Computed values

| Formula | Method | Shortest interatomic distance to Pd at the top of the lowest hopping barrier [Å] | Height above the topmost atom of the clean surface at the saddle point of the lowest-barrier hop [Å] | Atoms-in-molecules (AIM) charge at the saddle point of the minimum-barrier hop [e] | Size of the adatom's Hirshfeld spin moment at the activated state of the easiest hop [μB] |
|---|---|---|---|---|---|
| a single S adatom on Pd(111) | GGA-PBEsol | 2.17 | 1.46 | -0.14 | 0.00 |